Computed values

Nb$_{2}$TaO$_{7}$F in Cmmm, #65 was studied in r2SCAN, where its mean Bader charge (Ta) equals 3.11 e, its mean Bader charge (Nb) equals 2.95 e, its mean Bader charge (O) equals -1.18 e and its mean Bader charge (F) equals -0.74 e.